Computed values

formula & space group & case & theory & remark & result & experiment \\
\hline
Li5AgSb2 & P-4m2 & (101) surface & r²SCAN & may be polar & E$_{surf}$ 0.61 J/m2 & - \\
BaPd4Sb3 & Cmcm & - & r²SCAN & - & average volume per atom 24.0 Å^3/atom & - \\
BiGaO$_3$ & R3c, #161 & - & HSE & - & net magnetic moment μ 0.00 μB per atom & - \\
Rb$_2$Na$_2$Sn$_2$Sb$_2$BrCl(01$\bar{1}$3) surface & P$\bar{3}$m1, #164 & - & r2SCAN+rVV10 & - & E$_{surf}$ 0.49 J/m2 & - \\
Y$_2$W$_3$O$_{12}$ & Pba2, #32 & - & r²SCAN & - & average volume per atom 16.8 Å^3/atom & - \\
CuSiAsS & R3m, #160 & - & r2SCANh & - & ε$_s$ 10.4 & - \\
Th3P4-type Th$_3$As$_4$ & - & temperature: 300 & r²SCAN & - & κ$_L$ along c at room temperature (r2SCAN-BTE) 3.26 W/mK & thermal conductivity = 5.44 W/(m K) \\
WRe2Te4 & P-1 & - & r2SCAN+rVV10 & - & formation enthalpy -0.15 eV atom⁻¹ & - \\
Zn$_2$AuGaTe$_4$ & I$\bar{4}$2m, #121 & temperature: 600, bands: hse06, carriers: holes, doping: 19 & AMSET without the carriers' screening of phonons (r2SCAN's bands fitted to HSE06's, with spin-orbit coupling) & - & p-type Seebeck coefficient S (10¹⁹ cm⁻³, 600 K, AMSET) 353 μV/K; AMSET power factor S²σ at optimal hole doping at 600 K 19.0 μW/(cm K²); AMSET best-axis power factor S²σ at optimal hole doping at 600 K 19.6 μW/(cm K²); p-type power factor anisotropy at 600 K (AMSET, best-axis peak over worst-axis value at the same doping) 1.1; maximum p-type thermoelectric figure of merit at 600 K (assumed κ$_L$) 0.71 & - \\
Dy$_2$MgSi$_2$ & P4/mbm, #127 & - & r²SCAN & 4f moments left out & net magnetic moment μ 0.00 μB per atom & - \\
Sr$_5$Al$_2$Sb$_6$ & Pbam, #55 & - & r2SCAN+rVV10 & - & computed electronic band gap 0.33 eV & - \\
Na4Li3Se & P4/nmm & (105) surface & r²SCAN & perhaps lowered by a distortion & E$_{surf}$ 0.25 J/m2 & - \\
ZnBe$_2$O$_3$ & I$\bar{4}$m2, #119 & - & HSE & - & computed electronic band gap 5.06 eV & - \\
Ba$_3$BiRuO$_6$ & R$\bar{3}$c, #167 & element: O & a learned potential, harmonic, on a structure that the potential relaxed and DFT didn't & - & lowest Γ-point optical phonon frequency from a machine-learned potential (negative if imaginary) -71 cm^-1; ω$_{max}$(Γ) (MLIP, no LO-TO splitting) 515 cm^-1; lowest cell-doubling zone-boundary phonon frequency (MLIP, imaginary modes shown as negative) -72 cm^-1; MLIP minimum phonon frequency ω$_{min}$ (negative if imaginary, otherwise 0) -72 cm^-1; upper limit of the phonon spectrum predicted by an ML potential 519 cm^-1 & - \\
Cu2ZnTiTe4 & I-42m & - & HSE06+D3 & without LO-TO splitting & highest optical phonon frequency at Γ 293 cm^-1 & - \\
Ag$_2$BiNi$_2$V$_2$O$_8$(AsO$_4$) & Cc, #9 & - & r2SCAN+U & - & net magnetic moment μ 0.00 μB per atom & - \\
Ca$_2$Ta$_2$O$_7$ & Imma, #74 & - & HSE & - & computed direct band gap 5.11 eV; D$_{calc}$ 6.45 g/cm3; decomposition energy (negative if stable) 16 meV per atom & - \\
W$_2$MoS$_6$ & P3m1, #156 & - & r2SCAN+rVV10 & - & rigidity modulus 41 GPa; Young's modulus E 100 GPa & - \\
LiPo$_4$Te$_3$ & Pbam, #55 & wavelength: 633, thickness: 10 & r²SCAN & - & reflectance difference between polarizations at 633 nm 2 points & - \\
KCrF3 & Pnma & - & HSE & - & computed direct band gap 3.83 eV; D$_{calc}$ 3.28 g/cm3; decomposition energy (negative if stable) -1 meV per atom & - \\
GaSbO$_4$ & I4$_1$md, #109 & - & r²SCAN & - & rigidity modulus 110 GPa; Young's modulus E 283 GPa & - \\
Na$_4$Ni$_2$Si$_{23}$ & P4$_2$/mmc, #131 & - & HSE & - & computed electronic band gap 0.00 eV & - \\
Zr$_4$RhN$_2$ & I4/mmm, #139 & spin-orbit: if heavy & anisotropic Eliashberg theory in r2SCAN & - & anisotropic Eliashberg T$_c$ (r2SCAN, with any spin-orbit correction) 8.7 K & - \\
GaSn$_2$Ge$_2$ & I$\bar{4}$, #82 & start: PBEsol & G₀W₀@PBEsol & - & PBEsol+G0W0 quasiparticle lifetime of electrons 2 eV above the Fermi level 19.5 fs; hot-electron inelastic scattering length at 2 eV by G0W0 starting from PBEsol 12.0 nm; inelastic lifetime τ of 2 eV holes from PBEsol-based G0W0 3.3 fs; hot-hole inelastic scattering length at 2 eV by G0W0 starting from PBEsol 1.7 nm; hot-electron inelastic scattering length at 5 eV by G0W0 starting from PBEsol 1.7 nm & - \\
chalcopyrite In$_{0.5}$Ga$_{0.5}$P & - & - & r2SCAN+rVV10 & - & net magnetic moment μ 0.00 μB per atom & - \\
TaOCl2 & C2/m & - & r2SCAN+rVV10 & - & D$_{calc}$ 5.60 g/cm3; decomposition energy (negative if stable) -3 meV per atom; atomization energy per atom 5.57 eV atom⁻¹ & - \\
Na$_5$C$_4$S$_2$ & Cmcm, #63 & - & r²SCAN & - & average volume per atom 17.4 Å^3/atom & - \\
AgUS$_3$ & C2/m, #12 & - & HSE & - & computed direct band gap 1.27 eV; computed E$_g$^SOC 1.14 eV & - \\
Bi$_3$Ir$_8$Sb$_5$Se$_6$S$_2$ & R3, #146 & - & Meep, on r2SCAN with the gap of HSE06 & a lower bound & wire grid polarizer contrast ratio at 365 nm 67.6 dB & - \\
LiCu$_4$Sn & F$\bar{4}$3m, #216 & - & r²SCAN & - & bulk modulus K 107 GPa & - \\
Sb$_2$Te & P$\bar{3}$m1, #164 & - & rev-vdW-DF2 & - & D$_{calc}$ 6.68 g/cm3; decomposition energy (negative if stable) 80 meV per atom; density of states at the Fermi energy 0.57 per eV per atom & - \\
NH$_4$Br & P$\bar{4}$3m, #215 & - & rev-vdW-DF2 & - & formation enthalpy -0.53 eV atom⁻¹ & NH4Br (solid, Pm-3m): formation enthalpy = -270.8 kJ/mol (298 K) \\